Simulation summary

| formula | space group | case | functional | calculated band-gap energy [eV] |
|---|---|---|---|---|
| Na₂Au | I4/mcm, No. 140 | (101) slab, 4.4 Å thick film | PBE+D4 | 0.00 |